Calculated properties

We ran r²SCAN on r²SCAN+rVV10 geometries on a surface W atom (bonded to O and 10 W, and to Cl of the adsorbate; 1.2 Å below the adsorbate-free surface's top heavy atom; one of 3 alike) beside the adsorbed product of the step HfCl4 → HfCl3* + Cl* on 0.5 ML O(3-fold hollow)/W(110)-(2×1) (coverage 0.88 per nm²) (remark: the product may have lower forms) and found that its Bader charge of W (ground state) is 0.50 e, its Bader charge of W (with the core hole, counting its charge) is -0.05 e and its range of the initial-state W 4f7/2 shifts over the like atoms (highest less lowest) is 0.15 eV.